Compound, System, Method, Remark, "Theoretical intrinsic coercivity from the steepest slope of the polarization-reversal path, forward [MV/cm]", "Intrinsic coercive field from the maximum slope of the switching path, backward [MV/cm]"
"HfO2:Tm (Pca2₁, 6.25% cation-site substitution, 1.56% of O sites vacant for charge balance)", "zero external stress, single Hf30Tm2O63 SQS cell, concerted ferroelectric switching by O migration across the cation layers via Pbcm", GGA-PBEsol, the same calculation in r2SCAN+rVV10 missed its lab check; real films switch at far lower fields, 19.0, 18.5
Mg-substituted wurtzite ZnS (41.7% cation-site substitution), "cell relaxed to zero stress, single Zn28Mg20S48 SQS, all units switched together via the layered hexagonal phase", r²SCAN, the same calculation in r2SCAN+rVV10 missed its lab check; real films switch at far lower fields, 29.8, 29.8
"Hf0.5Zr0.5O2:Zn (Pca2₁, 3.12% cation-site substitution, 1.56% of O sites vacant for charge balance)", "(111) thin film, in-plane biaxial strain +2%, one Zr16Hf15ZnO63 quasirandom supercell, homogeneous ferroelectric switching with the path passing through the tetragonal polymorph", LDA, the same calculation in r2SCAN+rVV10 missed its lab check; the tetragonal structure is distorted; real films switch at far lower fields, 8.5, 7.3
polar o-Hf0.5Zr0.5O2 with 12.5% of the cations replaced by Ti, "(001) thin film, in-plane biaxial strain -2%, one Hf14Zr14Ti4O64 quasirandom supercell, homogeneous ferroelectric switching with the path passing through the tetragonal polymorph", GGA-PBEsol, the same calculation in r2SCAN+rVV10 missed its lab check; real films switch at far lower fields, 16.1, 15.5
wurtzite-type GaN with zinc substituted on 16.7% and hafnium on 16.7% of the cation sites, "Ga32Zn8Hf8N48 SQS (one configuration), (0001) film strained biaxially by -2%, homogeneous +P to -P or reverse switching through the layered hexagonal structure", r2SCAN+rVV10, this method missed its lab check; real films switch at far lower fields, 38.4, 37.8
wurtzite AlN with Ca on 16.7% of the cation sites and Hf on 16.7% of the cation sites, "(0001) film at 0% biaxial strain, one quasi-random Al32Ca8Hf8N48 cell, uniform polarization reversal through the layered hexagonal structure", GGA-PBEsol, the same calculation in r2SCAN+rVV10 missed its lab check; real films switch at far lower fields, 24.8, 25.0
"Sc,V-codoped polar orthorhombic ZrO2 (Pca2₁) with 9.38% Sc and 9.38% V on the cation sites", "zero external stress, single Zr26Sc3V3O64 SQS cell, concerted ferroelectric switching by O migration across the cation layers via Pbcm", GGA-PBEsol, the same calculation in r2SCAN+rVV10 missed its lab check; real films switch at far lower fields, 12.8, 9.0
"Hf0.5Zr0.5O2:Mg (Pca2₁, 6.25% cation-site substitution, 3.12% of O sites vacant for charge balance)", "(001) thin film, in-plane biaxial strain 0%, one Hf15Zr15Mg2O62 quasirandom supercell, homogeneous ferroelectric switching with the path passing through the tetragonal polymorph", LDA, the same calculation in r2SCAN+rVV10 missed its lab check; the tetragonal structure is distorted; real films switch at far lower fields, 10.3, 8.2